1. elemental silicon, Li-O pair (Li(i)–O(i)), Cs-symmetric defect, net charge +1: PBEsol at r2SCAN's lattice average O–Si bond length (2 bonds of the defect O, 64-site supercell, single k-point) 1.657 Å, Li–O bond length at the defect (64-site supercell, single k-point) 1.851 Å
2. 4H-carborundum, O-O pair (O(C)–O(i)), 0 charge state in 4H, slightly distorted from Cs to C1 symmetry: HSE06 at r2SCAN's lattice average distance between the other oxygen atom of the defect pair and 2 neighboring silicon atoms 1.616 Å, mean separation of one of the defect's two oxygen atoms from 2 neighbouring silicon atoms 1.616 Å
3. β-trisilicon tetranitride (space group P63/m, hexagonal), C-O pair (C(Si)–O(N)), C1 geometry, q = -2: PBEsol at r2SCAN's lattice interatomic distance d_O–Si from the defect O, averaged over 2 adjacent Si atoms 1.627 Å, interatomic distance d_C–N from the defect C, averaged over 2 adjacent N atoms 1.444 Å